DFT results

Compound & System & Theory & Remark & Quadrupole coupling C_Q of ⁷¹Ga [MHz] \\
\hline
amorphous InGaZnO₄ quenched at 270 K/ps & Ga atom (bonded to 4 O at 1.83 to 1.84 Å), defect-free, quenched sample 2 & LAK on r2SCAN geometries & such values missed their lab check; a learned potential made the glass; the sign means little, as η is near 1 & -13.2 \\